| Compound | Case | Theory | Remark | Result |
|---|---|---|---|---|
| dissociation of adsorbed NH₃ into adsorbed NH₂ and H on CO-precovered Mo(110) (12.5 CO per nm²) | 1.12 nm² cell | harmonic transition-state theory on RPBE//rev-vdW-DF2 | the reactant is unbound in this method, so this means little | log10 k_fwd (s⁻¹) at 200 °C 1.0; log10 k_fwd (s⁻¹) at 300 °C 3.1; log10 k_fwd (s⁻¹) at 400 °C 4.6 |
| CH₃CO* + O* → CH₂CO* + OH* on Ru(101̄5) | - | harmonic transition-state theory on RPBE//rev-vdW-DF2 | - | lg(kf/s⁻¹) at 200 °C, site-normalised, unit coverages -2.5; lg(kf/s⁻¹) at 300 °C, site-normalised, unit coverages 0.0; lg(kf/s⁻¹) at 400 °C, site-normalised, unit coverages 1.9; 300 °C reverse rate constant per site at unit coverages, log10(k/s⁻¹) 3.4 |